When a Ga atom (bonded to 4 O; 3.22 Å from the defect) at interstitial H (charge -1; as H on metal; nearest metals Ga at 1.7 Å, Zn at 1.7 Å, Zn at 2.8 Å, Ga at 3.1 Å and Zn at 3.2 Å) in InGaZnO4 in the amorphous phase is calculated with r2SCAN (remark: such values missed their lab check; a learned potential made the glass; usually not the lowest form at this charge), the nuclear quadrupole coupling constant C_Q of ⁷¹Ga is 12.8 MHz and the EFG asymmetry parameter η is 0.48.